Ru(0001) with 1 ML of H in fcc sites, C atom (in a molecule with no bond to the surface; bonded to 3 H and Al; one of 2 alike) of intact adsorbed AlMe2(OiPr), θ = 0.99 nm⁻² | RPBE ΔSCF on r2SCAN+rVV10 geometries (remark: its lab check passed, but had no case like this; at best metastable, as a reacted form is lower) | C 1s core-level binding energy (CLBE, Fermi-level reference, aligned to one measured peak) 283.03 eV
(101) surface of α-cristobalite SiO2 with a single-silanol density of 4.9 nm⁻², C atom (in C13H17O4Zr; bonded to H, O and 2 C; one of 2 alike) of the adsorbed product of the step O-Zr(MeCp)2(OMe)* + O3 → O-Zr(MeCp)(OMe)(MeCpO3)* (earlier: Zr(MeCp)2Me(OMe) binds at O-H and loses Me as CH4), θ = 0.61 nm⁻² | PBEsol ΔSCF on r2SCAN+rVV10 geometries (remark: its lab check passed, but had no case like this; the product may have lower forms) | C 1s binding energy (referenced to the vacuum level of the adsorbate-free surface, calibrated to one measured line) 292.17 eV
bare (0001) face of beta-Si3N4, C atom (bonded to H and 2 C, and to Si of the surface) of intact adsorbed Pt(MeCp)Me3, θ = 0.67 nm⁻² | HSE06 ΔSCF on r2SCAN+rVV10 geometries (remark: its lab check passed, but had no case like this; the surface is metastable, as it has a lower form; partly dissociated, with a bond stretched by over 18%; at best metastable, as a reacted form is lower) | C 1s binding energy (referenced to the vacuum level of the adsorbate-free surface, calibrated to one measured line) 289.89 eV
monoclinic HfO2(-111) hydroxylated to 2.3 bridged and 2.3 terminal OH groups/nm², C atom (bonded to 2 H, N and C; one of 4 alike) of intact adsorbed SiH2(NEt2)2, θ = 0.57 nm⁻² | HSE06 ΔSCF on r2SCAN+rVV10 geometries (remark: its lab check passed, but had no case like this) | C 1s binding energy (referenced to the vacuum level of the adsorbate-free surface, calibrated to one measured line) 290.21 eV